{"formula": "O₆Si₂SnZn", "sg": "C2/c", "xc": "r2SCAN meta-GGA", "mean Bader basin volume V_Bader of Zn [Å^3]": 11.2, "mean Bader basin volume V_Bader of Sn [Å^3]": 21.6, "mean Bader basin volume V_Bader of Si [Å^3]": 2.8, "mean Bader basin volume V_Bader of O [Å^3]": 15.8}
{"formula": "CeGeOSe₂", "sg": "P2₁/m", "xc": "HSE06 hybrid DFT", "calculated E_g [eV]": 0.00}
{"formula": "La₇Y", "sg": "Fm3̄m", "xc": "r2SCAN meta-GGA", "nearest-neighbour spacing d(La–La) [Å]": 3.73, "minimum lanthanum–yttrium bond distance d_min [Å]": 3.73}
{"formula": "YRu2Zn20", "sg": "Fd-3m", "xc": "r2SCAN meta-GGA", "compression modulus [GPa]": 106}
{"formula": "Ba₆N₆OOs₂", "sg": "R3̄", "xc": "r2SCAN meta-GGA", "partial DOS of Ba 5d states at E_F per eV and Ba atom": 0.092, "partial DOS of Os 5d states at E_F per eV and Os atom": 0.75, "partial DOS of O 2p states at E_F per eV and O atom": 0.014, "partial DOS of N 2p states at E_F per eV and N atom": 0.27}
{"formula": "Ra2SmBiO6", "sg": "Fm-3m", "xc": "HSE06 hybrid DFT", "remark": "4f levels left out", "calculated direct band gap [eV]": 3.72, "calculated E_g^SOC [eV]": 3.72, "calculated minimum direct band gap with spin-orbit coupling [eV]": 3.74}
{"formula": "Ti5NbIr2", "sg": "P-4m2", "xc": "r2SCAN meta-GGA", "partial DOS of Ti 3d states at E_F per eV and Ti atom": 0.96, "partial DOS of Nb 4d states at E_F per eV and Nb atom": 0.79, "partial DOS of Ir 5d states at E_F per eV and Ir atom": 0.32}
{"formula": "AuLaY", "sg": "P4/nmm", "xc": "r2SCAN meta-GGA", "G-modulus [GPa]": 16.7, "E [GPa]": 45.7, "ν": 0.37, "density [g/cm³]": 7.90, "bulk modulus (K) [GPa]": 55.1, "Ranganathan–Ostoja-Starzewski anisotropy index": 1.4}
{"formula": "K3PmSm2Se6", "sg": "C2/m", "xc": "r²SCAN+rVV10", "electron effective mass m* [mₑ]": 0.52}
{"formula": "BiSc₆Se₄", "sg": "Cmcm", "xc": "r2SCAN meta-GGA", "partial DOS of Bi 6s states at E_F per eV and Bi atom": 0.011, "partial DOS of Bi 6p states at E_F per eV and Bi atom": 0.068, "partial DOS of Sc 3d states at E_F per eV and Sc atom": 1.14, "partial DOS of Se 4p states at E_F per eV and Se atom": 0.065}
{"formula": "Al₂Cu₃Pt₃", "sg": "Pmmm", "xc": "r2SCAN meta-GGA", "elastic stiffness constant C44 [GPa]": 97.3, "elastic stiffness constant C55 [GPa]": 96.4, "elastic stiffness constant C66 [GPa]": 116}
{"formula": "NbS₆Zr₂", "sg": "C2/m", "xc": "r²SCAN+rVV10", "mean Bader effective charge Q_B of Zr [e]": 2.13, "mean Bader effective charge Q_B of Nb [e]": 1.92, "mean Bader effective charge Q_B of S [e]": -1.03}